Within MACE-MPA-0 (machine-learned potential), Ca1 Cu3 O5 Sr1 [#44] (remark: doubtful: the cell and its end members may not have kept one structure) is found to have an energy of mixing from Sr2Cu3O5 and Ca2Cu3O5 in the Immm structure of 7.983 meV/atom.